Simulation summary

compound	case	theory	distance between N and its nearest neighbor O in the +3 charge state [Å]	distance between N and its nearest neighbor O in the +2 charge state [Å]	distance between N and its nearest neighbor O in the 0 charge state [Å]	distance between N and its nearest neighbor O in the -1 charge state [Å]	distance between N and its nearest neighbor Ta in the -3 charge state [Å]
ferroelectric lithium metatantalate	N interstitial (N$_{i}$)	HSE06	1.24	1.35	1.32	1.48	2.04